rev-vdW-DF2 predicts that the reaction Al(CH3)2Cl* → Al(CH3)2* + Cl* on Al-terminated θ-CuAl2(001) precovered with 6.8 I per nm² (1.46 nm² cell) (remark: this method missed its lab check on clean surfaces' barriers; the saddle has no imaginary mode on a rigid slab; the surface itself rearranges; any barrier to entering the layer is left out) has a saddle-point energy with respect to the gaseous reactant of 0.14 eV.
PBE0-D3(BJ)//ωB97X-D3(BJ) predicts that the gas-phase protolysis Si(CH3)3(N(CH3)2) + CH3SH → Si(CH3)3(SCH3) + HN(CH3)2 (remark: the same calculation in ωB97M-V missed its lab check on activation energies; part of the path wasn't followed, so the barrier may be higher) has an enthalpy of activation at 298 K (singlet pathway, from separated reactants) of 70.8 kJ/mol.